DFT results

Task: estimate the PBEsol on HSE06 geometries result for C on O's site next to Mg on Si's site in α-quartz SiO2 in P3221 (charge 0, spin 1, about C1 symmetry, nucleus: Si with 4 O at 1.59 to 1.69 Å, 2.75 Å from the atom with the most spin) (remark: the ground state is unsure; the isotropic part lacks core polarization).
Answer: isotropic ²⁹Si hyperfine coupling a -28.1 MHz and axial ²⁹Si hyperfine coupling b (A∥ = a + 2b) -1.95 MHz

Task: estimate the HSE06 result for an aluminum-vacancy complex (V_Si–Al_Si) in Si (charge 0, spin 1/2, about C2h symmetry, nucleus: Si with 4 Si at 2.34 to 2.36 Å, 2.36 Å from the atom with the most spin, mean of 4 alike) (remark: sensitive to the k-mesh; the isotropic part lacks core polarization).
Answer: isotropic ²⁹Si hyperfine coupling a -2.19 MHz and axial ²⁹Si hyperfine coupling b (A∥ = a + 2b) -2.31 MHz

Task: estimate the r2SCAN on HSE06 geometries result for F on C's site next to a vacancy of Si in 4H-SiC in P63mc (4H polytype, charge +1, spin 1, on the hexagonal site of Si and the quasi-cubic site of C, about Cs symmetry, nucleus: Si with 4 C at 1.82 to 1.90 Å, 1.82 Å from the atom with the most spin) (remark: the isotropic part lacks core polarization).
Answer: isotropic ²⁹Si hyperfine coupling a 11.5 MHz and axial ²⁹Si hyperfine coupling b (A∥ = a + 2b) -0.62 MHz

Task: estimate the HSE06 result for interstitial N in beta-Si3N4 in P63/m (charge -2, spin 1/2, about C1 symmetry, nucleus: Si with 4 N at 1.70 to 1.76 Å, 2.89 Å from the atom with the most spin) (remark: this charge is never the stable one; the isotropic part lacks core polarization).
Answer: isotropic ²⁹Si hyperfine coupling a 5.90 MHz and axial ²⁹Si hyperfine coupling b (A∥ = a + 2b) -0.56 MHz